Computed values

Compound, Space group, Case, Method, Result
Pt6FeMn, P4/mmm, lattice parameters set to MnFeNi6 values, GGA-PBEsol, average DOS within approximately ±0.2 eV of the Fermi level 1.026 states/eV per atom; near-E_F spin polarization -5.40 %; maximum local spin moment 3.008 μ_B
MgCuPb2O4, P4/mmm, -, GGA-PBE, average DOS within approximately ±0.2 eV of the Fermi level 0.130 states/eV per atom
zirconium ditelluride, P-3m1, (0001) plane strained biaxially by +0.5%, TPSS, average DOS within approximately ±0.2 eV of the Fermi level 0.319 states/eV per atom; average v_F 5.329 10⁵ m/s
CsSbP2, Fd-3m, -, GGA-PBE, average DOS within approximately ±0.2 eV of the Fermi level 0.954 states/eV per atom
IrNiCl6, C2, -, LDA, average DOS within approximately ±0.2 eV of the Fermi level 0.538 states/eV per atom; near-E_F spin polarization 94.62 %; maximum local spin moment 0.777 μ_B
MoWS4, P2/m, -, r2SCAN+rVV10, average DOS within approximately ±0.2 eV of the Fermi level 0.327 states/eV per atom
NbSSe, -, 2D sheet, GGA-PBE, average DOS within approximately ±0.2 eV of the Fermi level 0.898 states/eV per atom
HfWSi2, P-6m2, lattice parameters set to WTiSi2 values, r²SCAN, average DOS within approximately ±0.2 eV of the Fermi level 0.367 states/eV per atom; average v_F 5.272 10⁵ m/s